Simulation summary

Within r2SCAN meta-GGA, MoNi3 (P4/mmm, #123) (remark: doubtful) is found to have a spin polarisation of the electronic states near the Fermi level of -47.58 % and a largest atomic spin magnetic moment of 0.708 μB.
Within HSE06 hybrid DFT, Ir3PtCo2 (P3m1, #156) (remark: doubtful: the cells may be in different spin or electronic states, so their differences needn't come from the stated change) is found to have a spin polarisation of the electronic states near the Fermi level of -3.26 % and a largest atomic spin magnetic moment of 2.295 μB.
Mn2FeGe (F-43m, #216) was studied in DFT (PBEsol) (remark: doubtful: the average over energy may be far from the value at the Fermi level itself, and can even change the other way), where its spin polarisation of the electronic states near the Fermi level equals 61.77 %.
CoIrAl2 (P4/mmm, #123) (superlattice period 1 + 1) was studied in DFT (PBEsol), where its spin polarisation of the electronic states near the Fermi level equals 10.08 % and its largest atomic spin magnetic moment equals 0.262 μB.
Within HSE06 hybrid DFT, EuAgAs (P63/mmc, #194) is found to have a spin polarisation of the electronic states near the Fermi level of 89.87 % and a largest atomic spin magnetic moment of 6.714 μB.
Within OFR2, SmBiO2Br2 (P4mm, #99) (superlattice period 1 + 1) is found to have a spin polarisation of the electronic states near the Fermi level of 97.77 % and a largest atomic spin magnetic moment of 4.841 μB.
Within BEEF-vdW, a sheet of Mn2Ga2Se5 (two layers, parallel, Se over Ga) (remark: doubtful) is found to have a spin polarisation of the electronic states near the Fermi level of 14.92 %.
Within DFT (PBEsol), YCo3Ni2 (P6/mmm, #191) is found to have a spin polarisation of the electronic states near the Fermi level of -55.44 % and a largest atomic spin magnetic moment of 1.452 μB.
SrCo2Ga (Pmmn) was studied in r2SCAN meta-GGA, where its spin polarisation of the electronic states near the Fermi level equals -0.10 % and its largest atomic spin magnetic moment equals 1.571 μB.
Within DFT (PBEsol), Er2BiSe (R-3m, #166) is found to have a spin polarisation of the electronic states near the Fermi level of -92.21 % and a largest atomic spin magnetic moment of 2.419 μB.